With DFT-r2SCAN, we obtain for SrCu6Si2 [P4/mmm] (remark: metallic, and in good metals electrons carry most of the heat) a bulk over shear modulus of 1.92, a longitudinal sound speed of 5.24 km/s, a transverse sound speed of 2.90 km/s, a mean sound speed of 3.23 km/s, a Debye temperature of 393 K and a minimum lattice thermal conductivity of 1.0 W/(m K).
Calculations on rhombohedral Tl$_2$GeTe$_3$O$_{12}$ [R$\bar{3}$m, rhombohedral] with DFT-r2SCAN yield an electrons per atom (filled shells, Tl 6s) of 1.9, a band centre from the valence band top (filled shells, Tl 6s) of -2.07 eV, an electrons per atom (filled shells, Tl 6p) of 0.4, a band centre from the valence band top (filled shells, Tl 6p) of -2.60 eV, an electrons per atom (filled shells, Ge 4s) of 0.6 and a band centre from the valence band top (filled shells, Ge 4s) of -8.08 eV.
With DFT-r2SCAN, we obtain for orthorhombic HfFeB$_3$ [Cmcm, orthorhombic] a plasma frequency of 1.92 eV, a rms Fermi velocity of 2.59 ×10⁵ m/s, a resistivity times mean free path of 37.7 ×10⁻¹⁶ Ω m², a lowest plasma frequency of 1.63 eV, a highest plasma frequency of 2.11 eV and a resistivity times mean free path along best axis of 30.0 ×10⁻¹⁶ Ω m².
With DFT-r2SCAN, we obtain for monoclinic Ba$_2$GaSn$_4$ [P2$_1$/m, monoclinic] a nearest neighbours (Ga–Sn) of 2.71 Å, a nearest neighbours (Ba–Sn) of 3.48 Å and a nearest neighbours (Ba–Ga) of 3.50 Å.
Calculations on RbAgInBr6 [C2] with r²SCAN+rVV10 yield a nearest neighbours (Ag–Br) of 2.60 Å, a nearest neighbours (In–Br) of 2.60 Å and a nearest neighbours (Rb–Br) of 3.34 Å.
Calculations on tetragonal RhIr$_2$ [P4/mmm, tetragonal] with DFT-r2SCAN yield a field gradient Vzz (Rh) of -0.54 ×10²¹ V/m² and a field gradient's asymmetry (Rh) of 0.00.
With r²SCAN+rVV10, we obtain for monoclinic SiAsS$_3$ [C2/m, monoclinic] an elastic constant (C11) of 29.2 GPa, an elastic constant (C12) of 5.6 GPa, an elastic constant (C13) of 10.7 GPa, an elastic constant (C22) of 146 GPa, an elastic constant (C23) of 13.7 GPa and an elastic constant (C33) of 27.5 GPa.
Calculations on orthorhombic BaSrCuS$_3$ [Cmcm, orthorhombic] with r²SCAN+rVV10 yield a log moment slope with log volume of 10.7 and a hydrostatic bulk modulus of 34.2 GPa.
With r²SCAN + spin-orbit coupling, we obtain for orthorhombic lanthanum pentaphosphate a r2SCAN gap with the coupling of 5.93 eV.
Calculations on trigonal FrNaAg$_2$Po$_2$ [P$\bar{3}$m1, trigonal] with r²SCAN+rVV10 yield a mean Bader charge (Fr) of 0.73 e, a mean Bader charge (Na) of 0.83 e, a mean Bader charge (Ag) of -0.06 e and a mean Bader charge (Po) of -0.72 e.
With r²SCAN+rVV10, we obtain for monoclinic C$_{15}$H$_{12}$ClN$_3$O$_5$ [P2$_1$, monoclinic] a mean electron effective mass of 3.60 electron masses.
Calculations on tetragonal MnAl$_3$ [I4/mmm, tetragonal] with DFT-r2SCAN yield a largest spin moment within a sphere of 2.91 μB.
With DFT-r2SCAN, we obtain for stannite copper zinc silicon selenide a band centre from the valence band top (filled shells, Se 4p) of -3.98 eV.
Calculations on monoclinic V$_9$Mo [C2/m, monoclinic] with DFT-r2SCAN yield a volume of 13.6 Å³ per atom.
With DFT-r2SCAN, we obtain for tetragonal La$_2$Rh$_4$GaP$_3$ [P$\bar{4}$m2, tetragonal] a wavelength (dip in reflectance) of 530 nm and a reflectance (dip in reflectance) of 40 %.
With r²SCAN+rVV10, we obtain for TmTl2CsCl6 [R3, No. 146] a hole mass (in the ab plane) of 3.6 m_e and a hole mass (along c) of 10 m_e.